DFT results

Ag<sub>2</sub>CdGeTe<sub>3</sub>Se (space group Cm) was studied in r2SCAN+rVV10, where its shear modulus equals 13 GPa and its modulus of elasticity equals 36 GPa.
Within r2SCAN, SrWO<sub>4</sub> (space group P2<sub>1</sub>/c) is found to have a shear modulus of 23 GPa and a modulus of elasticity of 61 GPa.
Al5Nb3O12 (space group P-3c1) was studied in r2SCAN+rVV10, where its shear modulus equals 137 GPa and its modulus of elasticity equals 335 GPa.
Within PBEsol, Zn<sub>2</sub>HfSnN<sub>4</sub> (space group Pc) is found to have a shear modulus of 57 GPa and a modulus of elasticity of 152 GPa.
MoPd<sub>3</sub>Pt<sub>3</sub> (space group P6<sub>3</sub>/m) was studied in r2SCAN, where its shear modulus equals 78 GPa and its modulus of elasticity equals 212 GPa.
Ca2P (space group R-3m) was studied in r2SCAN, where its shear modulus equals 13 GPa and its modulus of elasticity equals 33 GPa.
Hf<sub>2</sub>Ni<sub>2</sub>AlAs (space group I-42d) was studied in r2SCAN, where its shear modulus equals 85 GPa and its modulus of elasticity equals 214 GPa.
hexagonal Cu<sub>3</sub>As (space group P6<sub>3</sub>cm) was studied in r2SCAN, where its shear modulus equals 22 GPa and its modulus of elasticity equals 62 GPa.
Within r2SCAN+rVV10, AcOI (space group P4/nmm) is found to have a shear modulus of 23 GPa and a modulus of elasticity of 54 GPa.
Au<sub>5</sub>HgSi (space group P4/mmm) was studied in r2SCAN, where its shear modulus equals 19 GPa and its modulus of elasticity equals 55 GPa.
TiAl<sub>4</sub>C<sub>4</sub> (space group P-3m1) was studied in r2SCAN, where its shear modulus equals 126 GPa and its modulus of elasticity equals 310 GPa.
A15 Nb<sub>3</sub>Sb was studied in PBEsol, where its shear modulus equals 90 GPa and its modulus of elasticity equals 233 GPa.
Within r2SCAN+rVV10, CuCdSnGeSiAs<sub>5</sub> (space group P1) is found to have a shear modulus of 36 GPa and a modulus of elasticity of 91 GPa.
FeCo<sub>3</sub>Si<sub>8</sub> (space group Pm-3m) was studied in r2SCAN, where its shear modulus equals 69 GPa and its modulus of elasticity equals 185 GPa.
Li<sub>2</sub>PdH<sub>4</sub> (space group I4/mmm) was studied in r2SCAN, where its shear modulus equals 12 GPa and its modulus of elasticity equals 32 GPa.
Be<sub>4</sub>Al<sub>4</sub>C<sub>2</sub>Se<sub>3</sub>S<sub>3</sub> (space group Pmm2) was studied in r2SCAN, where its shear modulus equals 68 GPa and its modulus of elasticity equals 168 GPa.
Within r2SCAN, RuIn<sub>3</sub> (space group P4<sub>2</sub>/mnm) is found to have a shear modulus of 54 GPa and a modulus of elasticity of 135 GPa.
Within r2SCAN, Si<sub>3</sub>B<sub>3</sub>O<sub>9</sub>N (space group P-6c2) is found to have a shear modulus of 56 GPa and a modulus of elasticity of 144 GPa.
ordered Ge<sub>0.125</sub>Si<sub>0.875</sub>C (space group C2) was studied in r2SCAN, where its shear modulus equals 197 GPa and its modulus of elasticity equals 457 GPa.
Within r2SCAN, Zn<sub>4</sub>Sn<sub>3</sub>O<sub>10</sub> (space group Pmn2<sub>1</sub>) is found to have a shear modulus of 60 GPa and a modulus of elasticity of 162 GPa.
Within r2SCAN+rVV10, BeInAsTe (space group R3m) is found to have a shear modulus of 31 GPa and a modulus of elasticity of 80 GPa.
perovskite SmScO<sub>3</sub> was studied in r2SCAN, where its shear modulus equals 89 GPa and its modulus of elasticity equals 230 GPa.
Within r2SCAN, Y<sub>3</sub>ScO<sub>6</sub> (space group R-3) is found to have a shear modulus of 68 GPa and a modulus of elasticity of 179 GPa.
CuZn<sub>2</sub>As<sub>2</sub>O<sub>6</sub> (space group Pbam) was studied in r2SCAN+U, where its shear modulus equals 21 GPa and its modulus of elasticity equals 56 GPa.
Within r2SCAN+U, K<sub>5</sub>Ni<sub>2</sub>O<sub>4</sub>F (space group P4/ncc) is found to have a shear modulus of 15 GPa and a modulus of elasticity of 37 GPa.
Within r2SCAN, MgCo<sub>2</sub>O<sub>4</sub> (space group Fd-3m) is found to have a shear modulus of 84 GPa and a modulus of elasticity of 222 GPa.
Within r2SCAN, CoNiPt (space group Imm2) is found to have a shear modulus of 93 GPa and a modulus of elasticity of 246 GPa.
Within r2SCAN, Ge<sub>31</sub>Si (space group P3m1) is found to have a shear modulus of 56 GPa and a modulus of elasticity of 133 GPa.
Within r2SCAN, Bi<sub>2</sub>O<sub>2</sub>Se (space group I4/mmm) is found to have a shear modulus of 27 GPa and a modulus of elasticity of 74 GPa. Experiment gives Bi2O2Se (I4/mmm) a Young's modulus of 59.9 GPa.
Within r2SCAN, LaIn(BO<sub>3</sub>)<sub>2</sub> (space group R-3) is found to have a shear modulus of 48 GPa and a modulus of elasticity of 131 GPa.
ZnSi<sub>2</sub>CN<sub>2</sub> (space group I-4m2) was studied in r2SCAN, where its shear modulus equals 145 GPa and its modulus of elasticity equals 357 GPa.
CdAs<sub>2</sub> (space group P2<sub>1</sub>/c) was studied in r2SCAN+rVV10, where its shear modulus equals 20 GPa and its modulus of elasticity equals 53 GPa.